Computed values

Within r2SCAN+rVV10, benzotriazole adsorbed on Si(100)-(2×1), with one Cl on each dimer atom (non-dissociative adsorption, θ = 0.85 nm⁻²) is found to have a net charge of the adsorbed species by Bader partitioning of 0.02 e and an adsorbate-induced shift of the vacuum level of 0.06 eV.
Mo deposition on an Mo(110) substrate by thermal ALD with sequential exposures to Mo(C6H6)2 and then CH3OH (doses: 10 Pa for 2 s then 100 Pa for 10 s, with 5 s purges) was studied in a mean-field microkinetic model on r2SCAN+rVV10//rev-vdW-DF2 (worse than guessing on published processes) (remark: this model missed its lab check; the model has no sink for the precursor's carbon, so any that stays limits growth; saturation is unsure, as dense layers rebuild the surface; self-limited growth, with solid C favoured), where its net Mo atom uptake per ALD cycle at 100 °C equals 7.8 atoms/nm².
Within r2SCAN+rVV10, a free-standing (010) film of 6 cation layers cut from monoclinic (P21/c) Hf0.5Zr0.5O2 (Hf and Zr in alternate planes, with 1 × (3 O replaced by 2 N) on each face per 27 Å² cell) (remark: not checked against measurements) is found to have a diagonal component of the surface stress tensor along the 5.11 Å cell edge (tension positive) of -3.31 N/m, a surface stress f⊥ (perpendicular to the 5.11 Å cell edge, positive for tension) of -0.75 N/m and a magnitude of the shear component of the surface stress along the 5.11 Å axis of 1.95 N/m.
An ordered monolayer of the phosphonic acid C12H27O3P (R-PO(OH)2 → RPO3* + H2, R = dodecyl) on bare Co(0001) (3.81 molecules per nm², 1 per cell) was studied in BEEF-vdW on rev-vdW-DF2 geometries (remark: not checked against measurements), where its ΔE_rxn per molecule (vs uncoated surface + gas, negative if favourable) equals -1.24 eV and its work function Φ of the uncoated substrate equals 5.14 eV.
nickel monoaluminide (space group Pm-3m) (pure shear stress on the (110) plane in the [001] direction) was studied in DFT-PBEsol (remark: past the first instability in r2SCAN), where its true shear stress at a shear strain of 21% equals 16.8 GPa, its true shear stress at a shear strain of 24.5% equals 17.0 GPa, its true shear stress at a shear strain of 28% equals 16.7 GPa and its true shear stress at a shear strain of 31.5% equals 15.9 GPa.
vacancy-compensated Er-doped Pca2₁ Hf0.5Zr0.5O2, Er on 18.8% of cation sites and vacancies on 4.69% of O sites (zero stress, single Hf13Zr13Er6O61 SQS, single domain, axis 1 ∥ long axis, axis 3 ∥ P (fluorite reference)) was studied in DFT-PBEsol (remark: not checked against measurements; a more distorted form of the stress-free polar phase is lower; functionals disagree widely), where its piezoelectric charge coefficient (d33) equals -1.3 pm/V and its film piezoelectric modulus d33,f under substrate clamping, along c equals -1.50 pm/V.
A Ga atom (bonded to 4 O at 1.82 to 1.88 Å) in amorphous In-Ga-Zn oxide (In:Ga:Zn = 3:2:1) (defect-free, quenched sample 1) was studied in LAK on r2SCAN geometries (remark: such values missed their lab check; a learned potential made the glass), where its nuclear quadrupole coupling constant C_Q of ⁷¹Ga equals -18.9 MHz.
the reaction Al(hfac)(CH3)2* → Al(hfac)(CH3)* + CH3* on Rh(111) (hfac: hexafluoroacetylacetonate) was studied in RPBE//rev-vdW-DF2 (remark: this method puts whole depositions too far uphill; a bond is so stretched that an adsorbate may be little more than its pieces), where its reaction energy with each species adsorbed separately equals -0.41 eV.
Within DFT-HSE06, O on C's site next to P on Si's site in 3C-SiC (space group F-43m) (in its lowest form at each charge) (remark: not checked against measurements) is found to have a hydrostatic strain-induced shift in formation energy for charge state q = +1 at ΔV/V = -1.5%, with EF at the valence band maximum of 8 meV, a hydrostatic strain-induced shift in formation energy for charge state q = +1 at ΔV/V = +1.5%, with EF at the valence band maximum of -10 meV, a strain-induced change in formation energy of the defect in charge state +1 with the Fermi level at the valence band maximum, most favourable orientation, (001) biaxial strain of -2% of 53 meV, a strain-induced change in formation energy of the defect in charge state +1 with the Fermi level at the valence band maximum, most favourable orientation, (001) biaxial strain of +2% of 104 meV, a formation enthalpy change of the defect in charge state +1 with uniaxial loading along [110] to -1% strain, preferred orientation, Fermi energy at the valence-band edge of -16 meV and a formation enthalpy change of the defect in charge state +1 with uniaxial loading along [110] to +1% strain, preferred orientation, Fermi energy at the valence-band edge of -60 meV.
the anatase polymorph of TiO2 ((112)-oriented film under -3% biaxial strain, space group C2/c, axes of the ideal anatase cell with a ≤ b) was studied in DFT-PBEsol (remark: the same calculation in PBEsol on the r2SCAN+rVV10 structure missed its lab check), where its aa component of the electronic dielectric tensor equals 6.88, its optical dielectric constant along the b axis equals 6.88 and its ε^∞_cc equals 6.27.
Within transition-state theory on rev-vdW-DF2//r2SCAN+rVV10, the reaction N-H* + MoCl5 → N-MoCl4* + HCl at a full inhibitor layer of benzenethiol (bound by PhSH + NH2* → C6H5S* + NH3; 3.4 per nm²), less one molecule per cell, on amorphous Si3N4 film surface with NH2 and NH site densities of 4.3 and 4.3 nm⁻², respectively (A = 1.16 nm², P = 10 Pa) (remark: not checked against measurements; from a constrained structure, not a true saddle; its edge-sharing tetrahedra may be unusually reactive; one patch of a glass that a learned potential made; the slab has a lower form; with estimated vibrations) is found to have a log10 of the site-normalized net reaction rate in s⁻¹ at 250 °C, with competing channels neglected of 3.6, a log10 of the site-normalized net reaction rate in s⁻¹ at 400 °C, with competing channels neglected of 2.5 and a log10 of the site-normalized net reaction rate in s⁻¹ at 550 °C, with competing channels neglected of 1.7.
Within ωB97X-D3(BJ), the reactant complex of the gas-phase abstraction Ir(EtCp)(cod) + CH3 → Ir(cyclo[C(CHCH3)CHCHCHCH])(cod) + CH4 (doublet; cod: 1,5-cyclooctadiene) is found to have an interatomic distance R(C-H) for the bond cleaved during the reaction of 1.10 Å, a Mayer bond order of the reaction's scissile C–H bond of 0.94, a C–H separation for the bond created by the reaction of 2.95 Å and a Mayer bond order (MBO) of the C–H bond created during the reaction of 0.00.